Calculated properties

GGA-PBE run on hexagonal WSiC2 (P63mc), neutral Si vacancy (VSi), 32-atom supercell finished: DOS within ~0.4 eV of EF = 0.373 states/eV per atom